First-principles data

MnTh<sub>2</sub>N<sub>3</sub> (space group Immm) | derived from the RPA on the volume (on r²SCAN's orbitals) | Th mass concentration at the RPA equilibrium volume: 8.99 g/cm^3
Th<sub>4</sub>Ni<sub>2</sub>C<sub>5</sub> (space group Pmmm) | derived from the RPA on the volume (on r²SCAN's orbitals) | Th mass concentration at the RPA equilibrium volume: 8.83 g/cm^3